## GdCuOSe [P4/nmm], +2.25% uniaxial strain along [100]
AM05+U results
net magnetic moment μ: 1.75 μB/atom

## HfMn<sub>2</sub>S<sub>6</sub> [P-3m1]
HSE results
net magnetic moment μ: 0.67 μB/atom